First-principles data

[ωB97X-D3(BJ)] the transition state of the gas-phase ligand exchange Ni(Me-amd)2 + AlH3 → NiH(Me-amd) + AlH2(Me-amd), triplet path, step 2 of 2; Me-amd: N,N'-dimethylacetamidinate: length of the Ni–N bond that is cleaved in the reaction = 2.25 Å, Mayer bond order for the nickel–nitrogen bond that undergoes cleavage in the reaction = 0.22, length of the Al–H bond that is cleaved in the reaction = 1.76 Å, Mayer bond order for the aluminum–hydrogen bond that undergoes cleavage in the reaction = 0.59, Ni–H separation for the bond created by the reaction = 1.71 Å, Mayer bond order for the nickel–hydrogen bond established in the course of the reaction = 0.39
[ωB97X-D3(BJ)] gas-phase ligand exchange Ni(tmeda)Cl2 + SiH3N(CH3)2 → Ni(N(CH3)2)(tmeda)Cl + SiH3Cl, tmeda: tetramethylethylenediamine: Ni-N distance (new bond, first product) = 1.86 Å, MBO of the newly formed Ni–N bond in product 1 = 0.90, partial atomic charge (Hirshfeld) on Ni in product 1 = 0.25 e, d(Si–Cl) of the new bond in the second product = 2.05 Å, Mayer bond index for the Si-Cl bond formed in the second product = 1.13, Hirshfeld (stockholder) charge on the second product's Si atom = 0.34 e